Compound	Space group	Method	Remark	Formation energy [eV/atom]
Lu$_6$TaO$_{12}$	R$\bar{3}$	optB88-vdW	doubtful: it includes the strain energy of another functional's geometry	-3.68
MgIn2Se4	I422	r²SCAN+D3(BJ)	-	-0.67